Computed values

gas-phase ion-pair formation e⁻ + TeCl(NEtMe) → Te(NEtMe)⁺ + Cl⁻ + e⁻ / ωB97M-V//ωB97X-D3(BJ) (remark: not checked against measurements; a ground state's spin is unsure; spin-contaminated) / thermochemical threshold energy at 0 K: 6.56 eV
the gas-phase dissociative ionization e⁻ + Ag(OH) → Ag⁺ + OH + 2 e⁻ / r2SCAN-D4//ωB97X-D3(BJ) (remark: not checked against measurements) / thermochemical threshold energy at 0 K: 10.11 eV
ion-pair production in the gas phase (e + SnH3Br → SnH3⁺ + Br⁻ + e) / CCSD(T)//ωB97X-D3(BJ) (remark: not checked against measurements) / thermochemical threshold energy at 0 K: 7.73 eV
dissociative electron ionisation of an isolated SiF2ClBr molecule giving neutral SiF2Br, Cl⁺ and 2 outgoing electrons / r2SCAN-D4//ωB97X-D3(BJ) (remark: not checked against measurements) / thermochemical threshold energy at 0 K: 17.77 eV
dissociative electron ionisation of an isolated AlBrI2 molecule giving neutral AlI2, Br⁺ and 2 outgoing electrons / B2GP-PLYP-D3(BJ)//ωB97X-D3(BJ) (remark: not checked against measurements) / thermochemical threshold energy at 0 K: 15.74 eV
dissociative electron ionisation of an isolated GaHF molecule giving neutral GaF, H⁺ and 2 outgoing electrons / ωB97M-V//ωB97X-D3(BJ) (remark: not checked against measurements) / thermochemical threshold energy at 0 K: 14.24 eV
the gas-phase dissociative electron attachment e⁻ + Hhfac → CF3C(O)CHC(CF2)OH + F⁻, parent molecule: hexafluoroacetylacetone (enol) / ωB97M-V//ωB97X-D3(BJ) (remark: not checked against measurements) / thermochemical threshold energy at 0 K: 1.48 eV
the gas-phase ion-pair formation e⁻ + GeCl2(SMe2) → GeCl2⁻ + Me2S⁺ + e⁻ / r2SCAN-D4//ωB97X-D3(BJ) (remark: not checked against measurements) / thermochemical threshold energy at 0 K: 7.74 eV
reaction LaCl2(SH)(g) + e⁻ → LaCl2⁻(g) + SH(g) / B2GP-PLYP-D3(BJ)//ωB97X-D3(BJ) (remark: not checked against measurements) / thermochemical threshold energy at 0 K: 2.67 eV
the gas-phase dissociative electron attachment e⁻ + SiH2(nBu) → SiH2 + nBu⁻ / PBE0-D3(BJ)//ωB97X-D3(BJ) (remark: not checked against measurements) / thermochemical threshold energy at 0 K: 2.92 eV
gas-phase dissociative ionization e⁻ + SeCl(OEt) → Se(OEt) + Cl⁺ + 2 e⁻ / ωB97M-V//ωB97X-D3(BJ) (remark: not checked against measurements) / thermochemical threshold energy at 0 K: 15.63 eV
the gas-phase dissociative ionization e⁻ + Te(OH)(OiPr) → Te(OH) + OiPr⁺ (rearranged) + 2 e⁻ / r2SCAN-D4//ωB97X-D3(BJ) (remark: not checked against measurements) / thermochemical threshold energy at 0 K: 7.97 eV